Simulation summary

- CdGaInO4 (Cm), Ag substituting for Cd, 1/4 substitution: MGGAC calculated widest gap near the Fermi level 0.610 eV, calculated gap between filled and empty levels 0.610 eV
- BIn3NP3 (Cm): MACE-MPA-0 (machine-learned potential) bulk modulus 66 GPa
- Mg4RbSb3 (R-3m), Bi substituting for Mg (4-fold site), 1/16 substitution: MACE-MPA-0 (machine-learned potential) substitution energy 1.53 eV
- PdSbSr (100) (I4_1md), 11.2 Å thick film: r2SCAN meta-GGA work function 3.45 eV
- Sb2ScY (R-3m), Ba substituting for Y, 1/7 substitution: DFT (PBEsol) density of states within about 0.4 eV of the Fermi level 0.235 states/eV per atom
- InBSb2 (P3m1), (11-20) surface, 8.1 Å film: DFT (PBEsol) surface energy 0.20 J/m2
- Ag3Br2Cl2 (P-1): DFT (PBEsol) volume 23.5 Å³/atom
- PRuSrZn (101) (P4/nmm), 11.1 Å thick film: vdW-DF-C09 work function 3.01 eV
- Cd6Se5Te3Zn2 (P3m1): HSE06 hybrid DFT calculated widest gap near the Fermi level 0.887 eV, calculated gap between filled and empty levels 0.887 eV
- A15 IrV3, Pt substituting for Ir, 12.5% Pt-doped: vdW-DF-cx density of states within about 0.4 eV of the Fermi level 0.889 states/eV per atom
- BaF6MgPb (Cmcm): r2SCAN meta-GGA (remark: doubtful: the cell and its end members may not have kept one structure) energy of mixing from Ba2MgF6 and Pb2MgF6 in the I4/mmm structure -18.23 meV/atom
- C2Ga2Mo3V (P3m1), neutral vacant Mo site (site 2 of 3), 32 atoms per supercell: r2SCAN meta-GGA mean outward shift of the defect site's first shell of neighbours -0.089 Å, largest shift of a host atom 0.091 Å